Calculated properties

With PET-MAD-S 1.6 (machine-learned potential), we obtain for intermetallic Mg₄La (space group I4/m, no. 87) a bulk modulus of 35 GPa.

Calculations on BaLaIr₂Ge₂ (barium lanthanum iridium germanide) (space group P4mm, no. 99) with HSE06 (remark: doubtful: it relaxed to a cell whose proportions differ from the given one's by over 8%) yield a bulk modulus of 32 GPa.

Calculations on intermetallic Ta₃W₂Ti (space group P3m1, no. 156) with PET-MAD-S 1.6 (machine-learned potential) yield a bulk modulus of 164 GPa.

Calculations on La4SnGe3 (space group Cm) with SevenNet-l3i5 (machine-learned potential) yield a bulk modulus of 56 GPa.

With HSE06, we obtain for VRuCo2 (space group P4/mmm) a bulk modulus of 293 GPa.

With EAM (force field), we obtain for intermetallic ZrTiPt (space group P4/nmm, no. 129) a bulk modulus of 135 GPa.

With HSE03, we obtain for Ga₃Ge (gallium germanide) (space group Fm3̄m, no. 225) a bulk modulus of 59 GPa.

Calculations on CsBeBr₃ (cesium beryllium bromide) (space group C2/m, no. 12) with PBEsol yield a bulk modulus of 10 GPa.

Calculations on YRhTe (yttrium rhodium telluride) (space group F4̄3m, no. 216) with PET-OMAD-S (machine-learned potential) yield a bulk modulus of 108 GPa.

Calculations on Ga6P3As2Sb (space group Pmm2) with PBEsol yield a bulk modulus of 73 GPa.

With PET-MAD-S 1.6 (machine-learned potential), we obtain for CdAu₂SiS₃Te (space group Cm, no. 8) a bulk modulus of 34 GPa.

With SevenNet-0 (machine-learned potential), we obtain for Hf₂NS (space group P6₃/mmc, no. 194) a bulk modulus of 162 GPa.